GGA-PBEsol gives the (331) InPdLi₂ surface in F4̄3m a surface energy γ of 0.94 J/m2.

r²SCAN gives the (001) Sc₄Y₃LaO₁₂ surface in Pm a surface energy γ of 1.38 J/m2.

r²SCAN predicts that the (110) ZrZnN₂ surface in Pna2₁ has a surface energy γ of 1.52 J/m2.

r²SCAN predicts that the (211) Al₂Hf₃ surface in P4₂/mnm has a surface energy γ of 2.07 J/m2.

r²SCAN gives the (213̄0) Zr₂Hf surface in P6/mmm a surface energy γ of 2.06 J/m2.

r2SCAN+rVV10 predicts that the (112̄1) SrCl₂·6H₂O surface in P321 has a surface energy γ of 0.30 J/m2.

r²SCAN predicts that a (120) slab of magnesium orthovanadate (Mg₃V₂O₈) in Cmce has a surface energy γ of 1.13 J/m2.

r²SCAN predicts that the (210) Heusler SnTiFe₂ surface in Fm3̄m has a surface energy γ of 1.96 J/m2.

r²SCAN predicts that the (110) surface of K2HgGeTe4 in I-42m (remark: perhaps lowered by a distortion) has a surface energy γ of 0.51 J/m2.

r²SCAN predicts that the (110) zincblende aluminium phosphide surface in F4̄3m has a surface energy γ of 1.04 J/m2.

r²SCAN gives the (110) Sn₂CdBeP₄ surface in I4̄ a surface energy γ of 0.81 J/m2.

r²SCAN gives the (221) B2 CdAg surface a surface energy γ of 0.93 J/m2.

r²SCAN gives the (011̄5) LiNbO3-type zinc metastannate surface (remark: may be polar) a surface energy γ of 1.64 J/m2.

r2SCAN+D4 predicts that the (001) orthorhombic germanium monoselenide surface has a surface energy γ of 0.31 J/m2.

r²SCAN gives the (100) surface of LiTiPd6 in Fm-3m a surface energy γ of 1.69 J/m2.

r²SCAN predicts that the (021) InY₃S₆ surface in Cmc2₁ has a surface energy γ of 0.65 J/m2.

r²SCAN gives the (0001) CrBiTeO₆ surface in P3̄1c (remark: may be polar) a surface energy γ of 1.49 J/m2.

r²SCAN gives the (010) surface of Sc3AsS2 in Immm a surface energy γ of 0.66 J/m2.

r2SCAN+rVV10 predicts that the (102) Ru₂Ta surface in I4/mmm has a surface energy γ of 3.11 J/m2.

r²SCAN gives the (101) surface of Ho2O2(SO4) in C2/c a surface energy γ of 0.84 J/m2.

r²SCAN predicts that the (010) GaLa₂P surface in Cmcm has a surface energy γ of 0.60 J/m2.

r2SCAN+rVV10 predicts that the (130) CdSmCsSe₃ surface in Cmcm has a surface energy γ of 0.43 J/m2.

r²SCAN predicts that the (100) ZrBa₆O₈ surface in Fm3̄m has a surface energy γ of 0.46 J/m2.

r²SCAN predicts that the (211) surface of V2WO6 in P42/mnm has a surface energy γ of 1.16 J/m2.